Calculated properties

ZrCl4 adsorbed on GaN(10-10) with one OH on each top Ga and one H on each top N, molecularly adsorbed at 1.01 per nm²
functional: r2SCAN+rVV10
shortest Zr-O bond length between adsorbate and surface: 2.25 Å
closest H···Cl hydrogen-bonding contact, surface N-H as donor: 2.52 Å
largest change in Zr-Cl bond length on adsorption: 0.210 Å